DFT results

the second intermediate in the aqueous cleavage of the Sn-O bond of Sn(OH)3-OZn(OH)(H2O)2 (a cluster model of an oxide of In, Ga, Zn or Sn, such as IGZO or ITO) by oxalic acid (3 further explicit waters, etchant at 1 mol/L, a path on which the metal first binds the new group; at this point: with the bond whole and a new group other than water on the metal) was studied in ωB97M-V/SMD//B3LYP-D4, where its bond order (Wiberg) of the Sn–O linkage to the departing fragment equals 0.49, its IAO partial charge of the central Sn equals 1.95 e and its leaving-oxygen IAO charge equals -0.97 e.